Computed values

At the vdW-DF-cx level, a (100)-oriented Ir$_{4}$Ni surface (No. 87) (thickness t = 6.0 Å) shows a WF of 5.08 eV.
At the r2SCAN+SOC level, a (100)-oriented Mg$_{6}$RhAg surface (No. 139) (thickness t = 9.1 Å) shows a WF of 3.95 eV.
At the DD-PBE0+SOC level, Ga$_{5}$P$_{3}$Se$_{3}$ (No. 6) shows a theoretical widest gap in the density of states around E$_{F}$ of 1.393 eV and a theoretical E$_{LUMO}$ − E$_{HOMO}$ of 1.393 eV.
According to PET-OMAD-S (machine-learned potential), a tin dopant on a bismuth site in Pt$_{2}$BiTe$_{3}$ (No. 164) (1 out of 6) has a substitutional energy of -0.20 eV.
According to HSE12, Al substituting for Ru in Ba2LaRuO6 (R-3) (1 in 4) (remark: not the ground state) has a theoretical widest gap in the density of states around E$_{F}$ of 1.091 eV, a total magnetic moment per cell of 7 μ_B and a max. atomic spin moment m$_{s}$ of 1.509 μ_B.
According to PET-OMAD-S (machine-learned potential), a sodium dopant on a titanium site in C15 TiCr$_{2}$ (1 out of 8) has a substitutional energy of 4.14 eV.
According to r2SCAN meta-GGA, a (010)-oriented Ca$_{2}$Pt$_{2}$Cd surface (No. 71) (thickness t = 11.6 Å) has a WF of 3.34 eV.
According to DD-r2SCANH, a tellurium dopant on a bromine site in Rb$_{2}$CdCl$_{2}$Br$_{2}$ (No. 139) (1 out of 10) (remark: doubtful) has a theoretical widest gap in the density of states around E$_{F}$ of 3.056 eV.
According to TASK, Sb substituting for Sn in Ti2Sn (P63/mmc) (12.5% Sb) has a mean density of states in a window of roughly ±0.4 eV centred on E$_{F}$ of 0.750 states/eV per atom.
According to DFT-LDA, In$_{2}$Al$_{2}$P$_{3}$As (No. 35) has a theoretical widest gap in the density of states around E$_{F}$ of 1.115 eV and a theoretical E$_{LUMO}$ − E$_{HOMO}$ of 1.115 eV.
At the HSE06 hybrid DFT level, Sr$_{2}$PtAl (No. 160) shows a mean density of states in a window of roughly ±0.4 eV centred on E$_{F}$ of 0.671 states/eV per atom.
At the r2SCAN meta-GGA level, a neutral Sb vacancy (next to 4 Al) in GaAl4P2Sb3 (Imm2) (30-atom cell) shows an average outward displacement of the defect's nearest neighbors of -0.197 Å and a max. displacement of host atoms of 0.663 Å.
At the r2SCAN meta-GGA level, a (110)-oriented Co$_{2}$PtCu$_{2}$ surface (No. 71) (thickness t = 8.4 Å) shows an average distance from each atom to its closest neighbor of 2.480 Å, a slab thickness d between the centres of the outermost atoms of 6.490 Å and a minimum distance between any two atoms of 2.437 Å.
At the DFT (PBEsol) level, a neutral copper-on-tin antisite in a sheet of Cu$_{2}$SnBr$_{6}$ (simulation box of 36 atoms) shows a WF of 5.96 eV.
According to HSE06 hybrid DFT, a neutral missing iridium atom (site 1 of 3) in Y$_{2}$Ir$_{4}$GeSi$_{3}$ (No. 115) (simulation box of 30 atoms) has a mean density of states in a window of roughly ±0.4 eV centred on E$_{F}$ of 0.396 states/eV per atom.
According to r2SCAN meta-GGA, a magnesium dopant on a lead site in pyrite-type plumbic oxide (12.5% Mg-doped) has a total magnetic moment per cell of 2.031 μ_B and a max. atomic spin moment m$_{s}$ of 0.288 μ_B.
According to DFT-LDA, CaAg2S2 (P-3m1) has an enthalpy of formation of -0.99 eV atom⁻¹.
At the HSE06 hybrid DFT level, TaTi$_{4}$Nb$_{4}$ (No. 42) shows a theoretical VBM–CBM gap of 0.00 eV.
At the r2SCAN meta-GGA level, a rhodium dopant on a cobalt site (6-fold site) in Co$_{2}$Al$_{5}$ (No. 194) (1 out of 8) shows a substitutional energy of -0.93 eV.
According to HSE06 hybrid DFT, a (100)-oriented ordered In$_{0.4}$Al$_{0.6}$P surface (No. 5) (thickness t = 17.8 Å) has an ionization energy of 5.11 eV.
At the MS-B86bl level, a neutral magnesium-on-aluminum antisite in CaMg$_{8}$Al$_{4}$ (No. 12) (26-atom supercell, referenced to the pure elements) (remark: doubtful: it includes the strain energy of another functional's geometry) shows a formation energy E$_{f}$ of 0.30 eV.
According to DFT-LDA, a neutral Ga vacancy (7-fold site) in Ba4Ga2O (P21/m) (28-atom cell) has a mean density of states in a window of roughly ±0.4 eV centred on E$_{F}$ of 0.774 states/eV per atom.
At the r2SCAN meta-GGA level, Ca$_{4}$MgCdP$_{2}$As$_{2}$ (No. 8) shows an electron effective mass m* of 0.39 m0.
According to DFT (PBEsol), a tin dopant on a niobium site in VNbO$_{4}$ (No. 119) (20% Sn-doped) has a mean density of states in a window of roughly ±0.4 eV centred on E$_{F}$ of 0.492 states/eV per atom, a spin polarization around the Fermi energy of 87.69 %, a total magnetic moment per cell of 8.878 μ_B and a max. atomic spin moment m$_{s}$ of 1.453 μ_B.
At the r2SCAN meta-GGA level, a neutral missing magnesium atom in MgCdZnS$_{3}$ (No. 8) (simulation box of 36 atoms) shows a total magnetic moment per cell of 2 μ_B and a max. atomic spin moment m$_{s}$ of 0.316 μ_B.
According to DFT (PBEsol), Ni$_{2}$AsPO$_{8}$ (No. 44) (remark: doubtful: the cell and its end members may not have kept one structure) has an enthalpy of mixing ΔH$_{mix}$ from the I41md end members NiAsO$_{4}$ and NiPO$_{4}$ of 4.164 meV atom⁻¹.
According to DFT (PBEsol), a neutral Sr vacancy in Sr2IrN2 (I4/mmm) (25-atom cell) has a mean density of states in a window of roughly ±0.4 eV centred on E$_{F}$ of 0.514 states/eV per atom.
According to MACE-MPA-0+D3(BJ) (machine-learned potential), a (001)-oriented zirconium disulphide surface (No. 227) (thickness t = 12.9 Å) has a surface energy σ of 0.64 J/m².
According to AM05+U, a europium dopant on a strontium site (next to 2 Pd and 10 Sn) in Sr$_{2}$PdSn$_{3}$ (No. 69) (12.5% Eu-doped) has a mean density of states in a window of roughly ±0.4 eV centred on E$_{F}$ of 0.454 states/eV per atom, a spin polarization around the Fermi energy of -0.15 %, a total magnetic moment per cell of 7.091 μ_B and a max. atomic spin moment m$_{s}$ of 6.767 μ_B.
According to DFT (PBEsol), the (100) surface of Y2Pd2Cu3 (C2/m) (8.9 Å film) has a WF of 3.41 eV.
At the r2SCAN meta-GGA level, Ti5AlSb2 (I4/mcm) shows an enthalpy of formation of -0.58 eV atom⁻¹.
At the HSE06 hybrid DFT level, ScHfCu (P4/nmm) (remark: doubtful: it includes the strain energy of another functional's geometry) shows an enthalpy of formation of -0.12 eV atom⁻¹.